First-principles data

Ta2Fe3Ga (P63/mmc), (10-10) surface, 12.5 Å film | GGA-PBEsol | near-Fermi-level density of states (DOS, window half-width ≈ 0.2 eV): 1.030 states/eV per atom | spin polarization P close to the Fermi level: -1.98 % | maximum local spin moment: 2.281 Bohr magnetons
Pd2Au5Ag2, (001) film, about 8 Å thick (on the ordered crystal's own axes) | HSE (remark: doubtful) | near-Fermi-level density of states (DOS, window half-width ≈ 0.2 eV): 0.183 states/eV per atom
Y2Rh2Zn (C2/c) | GGA-PBEsol | near-Fermi-level density of states (DOS, window half-width ≈ 0.2 eV): 0.529 states/eV per atom | G_Hill: 34.20 GPa | polycrystalline Young's modulus (Hill): 92.65 GPa | Poisson's ratio (Voigt–Reuss–Hill average): 0.355 | longitudinal sound speed in the polycrystalline material: 4.437 km s⁻¹ | transverse elastic wave velocity in the polycrystal: 2.106 km s⁻¹
Y4AgZn (P4/mmm) | optB86b-vdW | near-Fermi-level density of states (DOS, window half-width ≈ 0.2 eV): 1.421 states/eV per atom
YbAl2Ge2 (P-3m1), (0001) surface, 20.2 Å film | WC (remark: doubtful) | near-Fermi-level density of states (DOS, window half-width ≈ 0.2 eV): 0.970 states/eV per atom
SrAg4 (100) surface (I4/mmm, no. 139), 4.3-Å-thick slab | GGA-PBEsol (remark: doubtful) | near-Fermi-level density of states (DOS, window half-width ≈ 0.2 eV): 0.206 states/eV per atom
AgCu3In (001) surface (P-1, no. 2), 6.1-Å-thick slab | DFT-LDA (remark: doubtful) | near-Fermi-level density of states (DOS, window half-width ≈ 0.2 eV): 0.376 states/eV per atom
Ti6PtGe2 (10-10) surface (P-62m, no. 189), 18.6-Å-thick slab | r2SCAN+SOC | near-Fermi-level density of states (DOS, window half-width ≈ 0.2 eV): 1.076 states/eV per atom
TiHg (110) surface (P4/mmm, no. 123), 12.7-Å-thick slab | MVS | near-Fermi-level density of states (DOS, window half-width ≈ 0.2 eV): 0.737 states/eV per atom | spin polarization P close to the Fermi level: 15.02 % | maximum local spin moment: 1.220 Bohr magnetons
La5P4S (001) surface (I4/mmm, no. 139), 14.9-Å-thick slab | r2SCAN+SOC | near-Fermi-level density of states (DOS, window half-width ≈ 0.2 eV): 0.217 states/eV per atom
MoGeO2 (R-3m), (11-20) surface, 8.4 Å film | GGA-PBEsol | near-Fermi-level density of states (DOS, window half-width ≈ 0.2 eV): 0.349 states/eV per atom
Y3GeTe2 (10-10) surface (P-3m1, no. 164), 11.0-Å-thick slab | HSE | near-Fermi-level density of states (DOS, window half-width ≈ 0.2 eV): 0.372 states/eV per atom
ZrIrAs (Imm2), (100) surface, 6.2 Å film | r²SCAN | near-Fermi-level density of states (DOS, window half-width ≈ 0.2 eV): 0.421 states/eV per atom
LaPtGa2 (100) surface (Cmcm, no. 63), 8.7-Å-thick slab | optB88-vdW | near-Fermi-level density of states (DOS, window half-width ≈ 0.2 eV): 0.699 states/eV per atom
BaAu2AgGa (I-4m2, no. 119) | GGA-PBEsol | near-Fermi-level density of states (DOS, window half-width ≈ 0.2 eV): 0.393 states/eV per atom | G_Hill: 12.22 GPa | polycrystalline Young's modulus (Hill): 34.67 GPa | C11: 81.12 GPa | C12: 58.58 GPa | C13: 69.00 GPa
Ti5Ru4Al (P4/mmm) | HSE | near-Fermi-level density of states (DOS, window half-width ≈ 0.2 eV): 0.410 states/eV per atom